Calculated properties

According to PBEsol, wurtzite magnesium telluride (+3% (0001) biaxial strain) has a strain energy of 10.46 meV atom⁻¹ and a ⟨σ_∥⟩ (tension positive) of 1.628 GPa.
According to PBEsol, monoclinic HfO2 [P21/c] (+2% biaxial strain in the (010) plane, other dimensions held) has a strain energy of 11.35 meV atom⁻¹ and a ⟨σ_∥⟩ (tension positive) of 8.417 GPa.
According to LDA, tin sesquioxide [R-3] (+2.4% (0001) biaxial strain) (remark: doubtful: it relaxed to a cell whose proportions differ from the given one's by over 8%) has a strain energy of 9.591 meV atom⁻¹ and a ⟨σ_∥⟩ (tension positive) of 3.942 GPa.
At the r²SCAN level, HfZr2TiO8 [P-42m] (+0.5% (100) biaxial strain) shows a strain energy of 0.738 meV atom⁻¹ and a ⟨σ_∥⟩ (tension positive) of 2.163 GPa.